According to DFT (PBEsol), Ag3PdZn2Si4 (C2) (remark: doubtful: the cell and its end members may not have kept one structure) has a mixing enthalpy with respect to C2/m Pd2ZnSi2 and C2/m Ag2ZnSi2 of -7.500 meV per atom.